According to DFT-r2SCAN, Ag9Au2Sb (space group P4/mmm) has a ρλ product along the least favorable axis of 12.8 ×10⁻¹⁶ Ω m². At the DFT-r2SCAN level, CaMg5 (space group P6/mmm) shows a ρλ product along the least favorable axis of 14.9 ×10⁻¹⁶ Ω m². According to DFT-r2SCAN, Ba12Pt2Ag5 (space group C2/m) has a ρλ product along the least favorable axis of 62.5 ×10⁻¹⁶ Ω m². According to DFT-r2SCAN, Pd4Si (space group P4/nbm) has a ρλ product along the least favorable axis of 12.5 ×10⁻¹⁶ Ω m².